Calculated properties

rhombohedral Pb2SeTe [#166], +2% equibiaxial strain in (0001) by GFN1-xTB (tight binding) => lowest ω_opt(Γ) (< 0 if imaginary) -62.35 cm^-1
rhombohedral YSc2AlN4 [#160] by r²SCAN => V/N 11 Å3/atom
trigonal Ag2PbAsI [#156] by PBEsol => Debye temperature from elastic constants 148.1 K
rhombohedral ZrCrN2 [#166] by MACE-MPA-0 (machine-learned potential) => heat of formation -1.0 eV/atom
orthorhombic BaPbZr2O6 [#25] by r²SCAN (remark: doubtful) => hole effective mass (harmonic mean over directions) 1.758 m_e
rhombohedral BaCaF4 [#166] by PBE => V/N 18 Å3/atom
orthorhombic Sr2Bi2O4BrCl [#38], -1.5% equibiaxial strain in (001) by PBEsol (remark: doubtful) => electron band mass 0.63 m_e
tetragonal Tl2MnGeTe4 [#121], +2.4% biaxial (001) strain at constant perpendicular cell length by PBEsol => highest spin moment of any atom 3.972 μB, energy relative to the unstrained structure 4.644 meV atom⁻¹, average of the two in-plane principal stresses (tension taken as positive) 1.166 GPa
TiC [P63mc] by PBEsol => N(E) within ~0.2 eV of EF 0.127 states/eV per atom
trigonal Ag2LiCl2Br [#156], +3% biaxial (0001) strain at constant perpendicular cell length by PBEsol => electron band mass 0.29 m_e
trigonal Ga2AlPSb2 [#156], +1.5% equibiaxial strain in (0001) by r²SCAN => lattice parameter a 4.256 Å, unit-cell parameter c 10.24 Å, ρ_calc 4.559 g/cm3, mean nearest-neighbour (NN) spacing 2.527 Å, smallest first-neighbour distance of antimony 2.629 Å, maximum first-shell bond length around antimony 2.667 Å
GeHfCSn [P3m1] by PET-OMat-S (machine-learned potential) (remark: without LO-TO splitting) => highest Γ-point phonon frequency 617 cm^-1
cubic magnesium germanide, in the Mg2Si lattice by r²SCAN (remark: without LO-TO splitting) => highest Γ-point phonon frequency 269 cm^-1
monoclinic Sn6C5 [#12], shear strain of +6.75% between the [010] and [001] directions by PBEsol => mean nearest-neighbour (NN) spacing 2.330 Å, smallest first-neighbour distance of carbon 2.316 Å, maximum first-shell bond length around carbon 2.480 Å
tetragonal Fe4CoNi3 [#99], +2.4% biaxial (100) strain at constant perpendicular cell length by revPBE => magnetic moment 1.7 μB/atom
trigonal MgNi2O3 [#164], -3% equibiaxial strain in (0001) by PET-OMat-S (machine-learned potential) => energy relative to the unstrained structure 18.91 meV atom⁻¹, average of the two in-plane principal stresses (tension taken as positive) -11.24 GPa